formula & space group & case & method & CBM effective mass [mₑ] \\
\hline
monoclinic HfZr$_2$TiO$_8$ & Cm & - & GLLB-SC & 1.56 \\
B6P5N & Cm & +3% shear strain between [100] and [010] & r²SCAN+rVV10 & 0.36 \\